bare (111)-oriented bixbyite In₂O₃ surface, etch step COF2(g) → COF (on 1 In and 1 O) + F (on 2 In), with the surface's In-O parted (COF2 breaking its C-F bond), 1.78 nm² cell by r2SCAN+rVV10 -> slab HOMO energy vs. vacuum before the reaction step -6.52 eV, pre-reaction lowest unoccupied energy level of the slab with respect to vacuum -5.13 eV, μ⊥(products adsorbed) − μ⊥(initial surface) per cell, positive toward the vacuum -0.24 e Å
clean silver (111) surface, ordered monolayer of the alkyne C6H10 (R-C≡CH → RCC* + ½ H2, R = butyl) by rev-vdW-DF2 (remark: not checked against measurements; a small difference, which magnifies errors) -> energy change per molecule added on taking the packing density from 3.97 to 4.63 per nm² (negative if energy is released) -0.2 eV, energy change per molecule added on taking the packing density from 4.63 to 5.56 per nm² (negative if energy is released) -0.3 eV
H_Pd defect 3.9 Å below the Pd(100) surface, H sits at the side of the vacancy, whose formation is included by rev-vdW-DF2 -> height of H relative to the top atomic plane of the clean surface -3.12 Å, shift of H from its lattice site 1.35 Å, r(H–nearest Pd) 1.80 Å, net Bader charge of H -0.01 e, max. host atom displacement 0.08 Å
amorphous mixed oxide of indium, gallium and zinc in the atomic proportions 3:2:1, O atom (bonded to 4 In; 2.99 Å from the defect) at an O vacancy (charge +2; the missing O was bonded to 2 In and 1 Ga; nearest metals Ga at 2.1 Å, In at 2.4 Å, In at 2.4 Å, In at 3.5 Å and Ga at 3.7 Å) by r²SCAN (remark: not checked against measurements; a learned potential made the glass; without the cell's charged background, about 0.2 eV higher per unit of positive charge; with the core hole its sign may differ) -> initial-state O 1s binding energy relative to the average for oxygen in the defect-free film 0.37 eV, change in the atom's initial-state O 1s binding energy on introducing the defect 0.29 eV